ωB97X-D3(BJ) run on gaseous WFCl2⁻, quintet, anion of: dichlorofluorotungsten (remark: a ground state's spin is unsure) finished: W Hirshfeld charge = 0.13 e, F Hirshfeld charge = -0.35 e, lowest net atomic charge on Cl from Hirshfeld population analysis = -0.41 e, Hirshfeld charge of the most positive chlorine atom = -0.37 e, Hirshfeld spin population on the W atom = 3.57, Hirshfeld spin population on the F atom = 0.13
r²SCAN on r²SCAN+rVV10 geometries run on low-cristobalite SiO2 (101) facet terminated by single silanols at 4.9/nm², Si atom (in C4H11NSi; bonded to N and 2 C, and to O of the surface) of the adsorbed product of the step O-SiMe2(NMe2)* + H → O-SiMe(NMe2)(CH2)* + H2 (earlier: SiMe2(NMe2)2 binds at O-H and loses NMe2 as HNMe2), coverage 0.61 × 10¹⁴ cm⁻² (remark: the product may have lower forms) finished: atoms-in-molecules (AIM) charge on Si in the ground state = 2.98 e, Bader charge on Si in the core-hole state, including the charge of the hole = 2.59 e, screening electrons gained by the adsorbate with the core hole (Bader count, which overstates charge transfer) = 0.21